Simulation summary

CuSe (space group Cmcm, No. 63), r²SCAN geometry, a < b < c setting by r2SCAN + SOC => ρ₀λ product along a (constant mean free path approximation) 16.3 ×10⁻¹⁶ Ω m², ρ₀λ product along b (constant mean free path approximation) 18.5 ×10⁻¹⁶ Ω m², ρλ along the c axis at constant λ 135 ×10⁻¹⁶ Ω m², resistivity times electron mean free path (same λ for all states, from the directional mean of the conductivity) 24.4 ×10⁻¹⁶ Ω m²